single Re atom on unsupported 1H-phase WS₂ monolayer with one W atom removed by HSE06+rVV10 on r2SCAN+rVV10 geometries (remark: the same calculation in r2SCAN+rVV10 missed its lab check; a second code binds it more weakly) -> binding energy at the global-minimum site with respect to the free atom, positive if bound 13.22 eV
Sc on the Al site at the 180° domain boundary on the (21-30) plane in wurtzite AlN, an IDB* with a kink every 2½ cells, whose step moves those kinks, at +2% biaxial strain across the polar axis, charge 0, one defect per 82 Å² of wall by LDA on r2SCAN+rVV10 geometries (remark: not checked against measurements) -> domain-wall binding energy of the defect (positive = bound) 0.138 eV, unsigned energy difference of the defect between the two domains 0.000 eV
low-density a-InGaZnO₄ (ρ = 4.75 g/cm³), O atom (bonded to 3 In and 1 Zn; 2.72 Å from the defect) at an O vacancy (charge 0; the missing O was bonded to 1 In, 2 Ga and 1 Zn; nearest metals Ga at 1.6 Å, In at 2.1 Å, Ga at 2.2 Å, Zn at 2.5 Å and Ga at 2.9 Å) by HSE06 on r2SCAN geometries (remark: such values missed their lab check; a learned potential made the glass) -> ¹⁷O quadrupolar coupling constant C_Q 1.97 MHz
cleavage of HCl* to Cl* + H* on Rh(111) with a preadsorbed I adlayer of areal density 6.0 nm⁻², 1.01 nm² cell by harmonic transition-state theory on RPBE//rev-vdW-DF2 (remark: any barrier to entering the layer is left out) -> log₁₀ of the reaction probability per gas-surface collision at 300 °C, without blocking by the layer -6.0
a-InZnO (In:Zn = 1:5), H atom (neighbours Zn at 1.81 Å (which has 4 O), In at 2.05 Å (5 O); nearest O at 2.29 and 2.46 Å) with the most spin in its sphere at interstitial H (charge 0; as H on metal; nearest metals Zn at 1.8 Å, In at 2.0 Å, Zn at 2.8 Å, Zn at 2.9 Å and Zn at 3.0 Å) by r²SCAN (remark: a learned potential made the glass; the structure isn't a minimum in HSE06; this form is never the stable one in HSE06) -> ¹H isotropic hyperfine coupling constant 845 MHz, ¹H A-tensor principal value (smallest by absolute value) 841 MHz, principal ¹H hyperfine coupling constant of intermediate magnitude 844 MHz, ¹H hyperfine coupling tensor principal component (largest in magnitude) 850 MHz
polar orthorhombic (Pca21) ZrO2 with Sm on 6.25% of the cation sites and compensating vacancies on 1.56% of the O sites, stress-free, one quasi-random Zr30Sm2O63 cell by PBEsol (remark: not checked against measurements) -> direction-averaged optical permittivity 5.44
gas-phase InBr₂ fragmenting into InBr and atomic bromine by r2SCAN-D4//ωB97X-D3(BJ) (remark: not checked against measurements) -> dissociation energy at 0 K 1.66 eV
gas-phase reaction TaMe5 + H2S → TaMe4(SH) + CH4 by transition-state theory on CCSD(T)//PBE0-D3(BJ) (remark: not checked against measurements; the barrier from the reactants' complex may be much higher) -> log10 of the effective first-order rate constant in s⁻¹ for 100 Pa of coreactant at 200 °C -1.2, log10 of the effective first-order rate constant in s⁻¹ for 100 Pa of coreactant at 300 °C -0.6, log10 of the effective first-order rate constant in s⁻¹ for 100 Pa of coreactant at 400 °C -0.2
dissociation of adsorbed CHCHCHC into CCHCHC* and H* on Si-terminated C54 TiSi₂(111) by RPBE//rev-vdW-DF2 (remark: not checked against measurements; the surface itself rearranges) -> reaction energy with each species adsorbed separately 0.46 eV
Cl-adsorbed ScAl(110) surface in the CsCl structure, 1 Cl atom per cell, 128 Å² surface cell by PBEsol + Boltzmann transport (remark: the same calculation in r2SCAN missed its lab check on pure metals; the bare face reconstructs in this cell) -> drift-momentum loss fraction 1 − p on electron scattering (specular = 0) 0.141, ⟨Δρ·d⟩ per surface, average over current directions, thick film 5.36 μΩ cm nm, one surface's contribution to (ρ − ρ0)d in a thick film with current along [001] 3.61 μΩ cm nm, one surface's contribution to (ρ − ρ0)d in a thick film with current along [1-10] 7.01 μΩ cm nm, per-defect diffuse scattering cross section 12.3 Å², defect-induced increase in the resistivity-thickness product, scaled to a defect density of 1 nm⁻² 4.68 μΩ cm nm
gaseous AlH2(SiH3), name: dihydrido(silyl)aluminium by ωB97M-V//ωB97X-D3(BJ) (remark: not checked against measurements) -> first vertical ionization energy 9.83 eV, IE_ad 8.93 eV, E(neutral) − E(anion) with both at the neutral equilibrium geometry 0.46 eV, electron affinity (adiabatic) 0.72 eV, vertical detachment energy (VDE) of the anion 1.31 eV
gas-phase reaction Ni(tmeda)Cl2 → Ni(CH3N(CH2)CH2CH2N(CH3)CH3)Cl + HCl, tmeda: tetramethylethylenediamine by rev-vdW-DF2//PBE0-D3(BJ) (remark: not checked against measurements; a ground state's spin is unsure) -> ΔHr(T = 298 K) 189.9 kJ/mol
(101) surface of α-cristobalite SiO₂ with a single-silanol density of 4.9 nm⁻², C atom (in a molecule with no bond to the surface; bonded to 2 O and C) of intact adsorbed EtCOOH, coverage 0.61 per nm² by r2SCAN ΔSCF on r2SCAN+rVV10 geometries (remark: not checked against measurements) -> core-level C 1s binding-energy shift (relative to C bonded to 2 O and C in gaseous EtCOOH) -0.09 eV, initial-state part of the C 1s shift (relative to C bonded to 2 O and C in gaseous EtCOOH) 0.84 eV, final-state (screening) part of the C 1s shift (relative to C bonded to 2 O and C in gaseous EtCOOH) -0.93 eV
gas-phase reaction Sn(NEt2)2 → SnH(NEt2) + EtN=CHMe by transition-state theory on CCSD(T)//PBE0-D3(BJ) (remark: not checked against measurements) -> base-10 logarithm of the high-pressure limiting rate constant (in s⁻¹) at 200 °C -0.7, base-10 logarithm of the high-pressure limiting rate constant (in s⁻¹) at 300 °C 1.8, base-10 logarithm of the high-pressure limiting rate constant (in s⁻¹) at 400 °C 3.5
amorphous phase of In-Ga-Zn-O with 1:3:2 cation stoichiometry, O atom (bonded to 1 In and 2 Ga at 1.84 to 2.19 Å), defect-free, quenched sample 5 by LAK on r2SCAN geometries (remark: such values missed their lab check; a learned potential made the glass) -> ¹⁷O quadrupolar coupling constant C_Q 4.01 MHz
IrH adsorbed on the Ir(111) surface by RPBE//rev-vdW-DF2 (remark: the same calculation in rev-vdW-DF2 missed its lab check) -> formation energy with respect to solid Ir and gas-phase H₂ 1.23 eV
a-InGaZnO (In:Ga:Zn = 5:1:3) with one O atom replaced by N, at an O site originally bonded to Zn at 1.91 Å, Zn at 1.98 Å, In at 2.16 Å, In at 2.23 Å by HISS (remark: a learned potential made the glass; not checked against measurements, and a related check on crystals missed; a single hole may be bound too weakly; one site in one model) -> effective U of the defect -0.85 eV
aqueous cleavage of the Ge-O bond of GeH(GeH3)2-OH (a cluster model of germanium) by F⁻, 3 further explicit waters, etchant at 1 mol/L, associative path by ωB97M-V/SMD//B3LYP-D4 (remark: this method missed its lab check; rough, as its top isn't a saddle) -> activation free energy at 25 °C (largest rise from the reactants or any earlier minimum) 86.2 kJ/mol, log10 of the pseudo-first-order Eyring rate constant per bond in s⁻¹ at 25 °C and 1 mol/L etchant -2.3, Eyring log(k2/M⁻¹ s⁻¹) per bond at 25 °C and infinite dilution -2.3
gaseous Fe(NO), name: nitrosyliron by r2SCAN-D4//ωB97X-D3(BJ) (remark: not checked against measurements) -> vertical detachment energy (VDE) of the anion 1.32 eV
H-covered Si₀.₂₅Ge₀.₇₅(001)-2×1, reaction H* + H* → H2(g) (recombinative desorption) at neighbouring atoms of two dimers in one row (Si-H and Si-H), 2.51 nm² cell by transition-state theory on r2SCAN+rVV10 (remark: this method missed its lab check on barriers; one random arrangement of the alloy) -> lg(k/s⁻¹) at 300 °C -6.5, lg(k/s⁻¹) at 400 °C -3.4, lg(k/s⁻¹) at 500 °C -1.2
gaseous MoH6, name: molybdenum hexahydride by ωB97M-V without VV10//ωB97X-D3(BJ) -> magnitude of the dipole moment 1.69 D
hydrogen-covered Si(001)-(2×1) surface, apart from the reaction site, with one gallium atom directly underneath that site, reaction Ge2H6(g) → GeH3* + GeH3* (dissociative adsorption) at the two atoms of one dimer (bare Si and bare Si), 2.36 nm² cell by r2SCAN+rVV10 (remark: not checked against measurements) -> pre-reaction adsorption energy, negative when bound -0.46 eV, reaction energy ΔE, separated reactants → product, at the most favorable site found -1.92 eV
an isolated pair of neutral Ca atoms, lowest electronic state found, head-on collision, by centre-of-mass energy by scalar-relativistic PBE0 (remark: not checked against measurements) -> r_min(E = 1000 eV) 0.4778 Å, r_min(E = 3000 eV) 0.3123 Å
pristine (110) facet of Mo, ordered monolayer of the thiol C11H24OS (R-SH → RS* + ½ H2, R = 11-hydroxyundecyl), 4.09 molecules per nm², 2 per cell by optB88-vdW on rev-vdW-DF2 geometries (remark: not checked against measurements) -> monolayer formation energy per molecule from the uncoated substrate and the vapor (negative values favorable) -3.68 eV